Calculated properties

Calculations on the fcc Rh(111) / about 10 Å of melt-quenched Ta3SiN2 / fcc Rh(111) junction (the lowest in energy of 3 small samples, listed from the bottom up, close-packed rows parallel, the two leads aligned) with PBEsol (remark: the same calculation in r2SCAN missed its lab check; a learned potential made the glass; the parted faces rebuild) yield a W_sep (relaxed) at the weakest rigid cut of 3.89 J m-2.